LiPN2 [I-42d] by derived from r2SCAN and from AFQMC on cohesion (with the RPA's size correction) => volume-normalised AFQMC cohesive energy 0.5 eV/Å³
LiBC (lithium borocarbide) [P6_3/mmc] by derived from r2SCAN and from AFQMC on cohesion (with the RPA's size correction) => volume-normalised AFQMC cohesive energy 0.724 eV/Å³